{"formula": "monoclinic Be2Sn2As3P", "sg": "C2, #5", "xc": "HSE06", "complexity factor of the holes in HSE06": 0.9, "hole mass in HSE06, in the lightest direction [mₑ]": 0.21, "hole mass in HSE06, in the heaviest direction [mₑ]": 0.65, "least vertical distance from the holes' band to the next, near its edge, in HSE06 [eV]": 0.11, "assured complexity factor of the holes in HSE06": 0.9, "assured density-of-states mass of the holes in HSE06 [mₑ]": 0.29}
{"formula": "orthorhombic Na2SiO3", "sg": "Cmc21, #36", "xc": "r2SCAN", "bulk modulus [GPa]": 69}
{"formula": "(100) triclinic Ca7Mn(O2)8 surface", "sg": "P1, #1", "xc": "r2SCAN", "surface energy [J/m²]": 0.54}
{"formula": "BaAl3Si", "sg": "I4mm", "xc": "r2SCAN", "adsorption energy of Cl by r2SCAN [eV]": -2.561}